crystal, space group, system, functional, remark, result
Ti4CoCu3, P4mm, -, vdW-DF-cx, -, DOS near EF (about ±0.4 eV) 0.914 states/eV per atom
AgBiSF2, Cmcm, "Te at the S position, substitution level 1/6", DFT (r2SCAN), -, cell parameter a 3.877 angstrom; unit cell dimension c 7.246 angstrom; average of the 2 shortest interatomic distances from the doping site 2.556 angstrom; change in cell volume per atom 4.339 %
BaSrPt, P3m1, -, DFT (r2SCAN), doubtful, ⟨vF⟩ 4.125 10⁵ m/s
Pt2Zn3Sn2, P63/mmc, "neutral Pt-on-Zn antisite (9-fold site), 42-atom cell", hybrid DFT (HSE06), -, DOS near EF (about ±0.4 eV) 0.240 states/eV per atom